First-principles data

r2SCAN+rVV10 gives amorphous 81.7SiO$_2$–18.3B$_2$O$_3$ (mol%) (remark: a learned potential made the glass) a harmonic specific heat at 100 K of 0.277 J/(g K), a harmonic specific heat at 150 K of 0.427 J/(g K), a harmonic specific heat at 200 K of 0.557 J/(g K), a harmonic specific heat at 250 K of 0.669 J/(g K), a harmonic specific heat at room temperature of 0.765 J/(g K) and a harmonic specific heat at 400 K of 0.917 J/(g K).
r2SCAN+rVV10 predicts that a-C$_{59}$H$_{41}$ (mass density 1.643 g cm⁻³) (remark: a learned potential made the glass) has a harmonic specific heat at 500 K of 1.70 J/(g K) and a harmonic specific heat at 600 K of 1.95 J/(g K).
r2SCAN+rVV10 gives amorphous 61.4SiO$_2$–16.9CaO–15.9TiO$_2$–5.8B$_2$O$_3$ (mol%) (remark: a learned potential made the glass; the cells have voids) a harmonic specific heat at 100 K of 0.280 J/(g K), a harmonic specific heat at 150 K of 0.429 J/(g K), a harmonic specific heat at 200 K of 0.550 J/(g K), a harmonic specific heat at 250 K of 0.649 J/(g K), a harmonic specific heat at room temperature of 0.731 J/(g K) and a harmonic specific heat at 400 K of 0.853 J/(g K).
r2SCAN+rVV10 predicts that amorphous 29.9Bi$_2$O$_3$–51.9WO$_3$–18.2TeO$_2$ (mol%) (remark: a learned potential made the glass) has a harmonic specific heat at 100 K of 0.146 J/(g K), a harmonic specific heat at 150 K of 0.194 J/(g K), a harmonic specific heat at 200 K of 0.229 J/(g K), a harmonic specific heat at 250 K of 0.256 J/(g K), a harmonic specific heat at room temperature of 0.275 J/(g K) and a harmonic specific heat at 400 K of 0.302 J/(g K).